First-principles data

formula; symmetry; system; theory; remark; result
vanadium aluminum carbide (V2AlC); P63/mmc; migration of the Co interstitial; r²SCAN; -; "transition-state cobalt magnetic moment 0.71 Bohr magnetons; V_rel (saddle point) 11.6 Å3; minimum Co-Al distance at the transition state 2.11 angstrom; minimum Co-V distance at the transition state 2.34 angstrom"
Ru-Al compound RuAl; Pm-3m; cobalt on an aluminum site at an antiphase domain boundary lying on (112), R = 1/2[11-1], after in-plane sliding away from the ideal structure; r²SCAN; this method probably overstates the magnetism; "magnetic moment of the cobalt atom on the lattice site closest to the fault 1.87 Bohr magnetons; magnetic moment of Co far from the fault 2.14 Bohr magnetons"
molybdenum phosphide (MoP); P-6m2; Co substitutional on P (CoP); RPBE on r2SCAN geometries; -; local magnetic moment on Co 1.10 Bohr magnetons
titanium aluminum nitride (Ti2AlN); P63/mmc; Co diffusion via vacancies, on the Al sublattice, in a pair with one Al vacancy; HSE06 on r2SCAN geometries; a hybrid on so coarse a k-mesh is unreliable in a metal; m_Co, lowest-energy state 1.95 Bohr magnetons
vanadium nitride (V2N); P-31m; Co diffusion via vacancies, substituting for V, as a complex with a vacant V site; RPBE on r2SCAN geometries; -; m_Co, lowest-energy state 0.0 Bohr magnetons
Cu; Fm-3m; Co_Cu at the (111) extrinsic stacking fault; r²SCAN; -; "magnetic moment of the cobalt atom on the lattice site closest to the fault 1.85 Bohr magnetons; magnetic moment of Co far from the fault 1.83 Bohr magnetons"
Ta; Im-3m; substitutional Co (CoTa); PBEsol on r2SCAN geometries; -; local magnetic moment on Co 0.0 Bohr magnetons
tungsten silicide (WSi2); I4/mmm; Co_W at the (110) stacking fault, 1/4[1-11] translation across the fault plane; r²SCAN; -; magnetic moment of Co far from the fault 1.33 Bohr magnetons
Os; P63/mmc; substitutional Co (CoOs); RPBE on r2SCAN geometries; -; local magnetic moment on Co 0.0 Bohr magnetons